Calculated properties

pristine Ru(0001) compared to a-HfO2 with a surface OH density of 6.7 per nm², initial uptake of methoxo(methyl)bis(methylcyclopentadienyl)hafnium with no inhibitor, precursor at 10 Pa by transition-state theory on rev-vdW-DF2//r2SCAN+rVV10 (no better than guessing on published processes) (remark: this method missed its lab check on sticking probabilities; first steps on ideal surfaces, not a film's selectivity; one patch of a glass that a learned potential made; this approach missed its lab check on selectivity; uptake on HfO2 may be too low; uptake on Ru(0001) may be too high) -> decadic logarithm of the uptake rate ratio r(Ru(0001))/r(HfO2) at 150 °C 3.9, decadic logarithm of the uptake rate ratio r(Ru(0001))/r(HfO2) at 250 °C 4.4, decadic logarithm of the uptake rate ratio r(Ru(0001))/r(HfO2) at 350 °C 4.9